Calculated properties

Q: What does r2SCAN+U give for La₂FeInO₆ in P2₁/c?
A: The principal component of the electric field gradient at the lanthanum site is -12.5 ×10²¹ V/m², the EFG asymmetry (La) is 0.07, the size of the La NMR quadrupolar coupling C_Q is 62.2 MHz, the maximum lanthanum nuclear quadrupole resonance (NQR) frequency is 13.3 MHz, the principal component of the electric field gradient at the iron site is -0.92 ×10²¹ V/m² and the EFG asymmetry (Fe) is 0.68.

Task: estimate the DFT (r2SCAN) result for SrLaCu₄ in Pmmm.
Answer: wavelength of the reflectance dip 540 nm and R at the reflectance dip 46 %